We ran hybrid DFT (HSE06) on a (11-20)-oriented wurtsalt ZnZrN<sub>2</sub> surface (9.8 Å thick layer) and found that its electron affinity (EA) is 1.57 eV.
When a (100)-oriented Mg<sub>2</sub>CdSe<sub>2</sub>Te surface (No. 36) (13.0 Å thick layer) is calculated with PBEsol+D3, the electron affinity (EA) is 3.51 eV.
When the (11-20) surface of BaCu2Se2 (P-3m1) (6.3 Å film) is calculated with hybrid DFT (HSE06), the electron affinity (EA) is 2.01 eV.
When a freestanding sheet of Sn<sub>3</sub>GeS<sub>4</sub>Se<sub>4</sub> is calculated with rev-vdW-DF2, the electron affinity (EA) is 5.59 eV.
When a freestanding sheet of WMoS<sub>3</sub>Se (No. 6) (layer count 2) is calculated with PBE0@PBE (remark: doubtful), the electron affinity (EA) is 3.77 eV.
When a freestanding sheet of LaH<sub>2</sub>I (No. 164) (1L) is calculated with rVV10, the electron affinity (EA) is 3.98 eV.
When a (010)-oriented Pb<sub>4</sub>SSe<sub>3</sub> surface (No. 12) (6.4 Å thick layer) is calculated with HISS, the electron affinity (EA) is 4.27 eV.
We ran DFT (PBEsol) on a (10-10)-oriented Ba<sub>2</sub>MgF<sub>6</sub> surface (No. 164) (9.9 Å thick layer) and found that its electron affinity (EA) is 0.69 eV.
When a (100)-oriented GaAl<sub>2</sub>As<sub>3</sub> surface (No. 31) (8.0 Å thick layer) is calculated with hybrid DFT (HSE06), the electron affinity (EA) is 3.96 eV.
When the Cd3SSeTe (10-10) surface (P63mc) (film thickness 3.8 Å) is calculated with DFT (r2SCAN), the electron affinity (EA) is 3.60 eV.
We ran HISS on a film with its surfaces parallel to the (010) planes of CaPb<sub>2</sub>Te<sub>3</sub> (thickness ≈ 10 Å, Sr substituted for the outermost Ca) and found that its electron affinity (EA) is 3.10 eV.
We ran hybrid DFT (HSE06) on a (11-20)-oriented BaIrPdO<sub>6</sub> surface (No. 149) (7.8 Å thick layer) (remark: doubtful: the run may have ended in a false, metastable or unconverged electronic or spin state) and found that its electron affinity (EA) is 5.14 eV.